CuIrRuTa [Pmmm] by r2SCAN → energy of formation -0.32 eV/atom
Al3CoRh2Ti3 [P-62m] by r2SCAN → energy of formation -0.72 eV/atom